HSE06 + transition-state theory with r²SCAN prefactors run on oxygen vacancy point defect in non-crystalline InGaZnO4, mean over samples (remark: a learned potential made the glass; not checked against measurements) finished: log10 of the defect's diffusivity in cm²/s (charge +2, at 100 °C) = -19.9, log10 of the defect's diffusivity in cm²/s (charge +2, at 200 °C) = -16.0, log10 of the defect's diffusivity in cm²/s (charge +2, at 300 °C) = -13.4, log10 of the defect's diffusivity in cm²/s (charge +2, at 400 °C) = -11.6
HSE06 + transition-state theory with r²SCAN prefactors run on an O vacancy in amorphous In-Ga-Zn oxide (In:Ga:Zn = 10:1:1), 177-atom sample no. 5 (remark: a learned potential made the glass; not checked against measurements) finished: log10 of the defect's diffusivity in cm²/s (charge +2, at 100 °C) = -18.7, log10 of the defect's diffusivity in cm²/s (charge +2, at 200 °C) = -15.4, log10 of the defect's diffusivity in cm²/s (charge +2, at 300 °C) = -13.3, log10 of the defect's diffusivity in cm²/s (charge +2, at 400 °C) = -11.8